compound  space group  case  method  result
ScAgO2  P63/mmc  at 8 GPa  r2SCAN meta-GGA  unit cell dimension a 3.141 Å; c lattice constant 12.30 Å; D_calc 5.840 g/cm³; average nearest-neighbor distance 2.053 Å; minimum distance from Ag to its nearest neighbors 2.041 Å; distance from silver to the furthest atom in its first coordination sphere 2.041 Å
CrMo4  R-3m  -  r2SCAN meta-GGA  unit cell dimension a 4.383 Å; c lattice constant 13.40 Å; D_calc 9.742 g/cm³; average nearest-neighbor distance 2.669 Å
Cu₂InGaSe₂S₂  Fmm2, orthorhombic  under uniaxial strain of -1.5% in the [010] direction  r2SCAN meta-GGA  unit cell dimension a 7.822 Å; cell length b 7.789 Å; c lattice constant 11.18 Å; D_calc 5.203 g/cm³; average nearest-neighbor distance 2.347 Å; minimum distance from Se to its nearest neighbors 2.410 Å
HfTa₂Nb₃N₆  P6̄m2, hexagonal  -  r2SCAN meta-GGA  unit cell dimension a 2.986 Å; c lattice constant 16.74 Å; D_calc 11.60 g/cm³; average nearest-neighbor distance 2.206 Å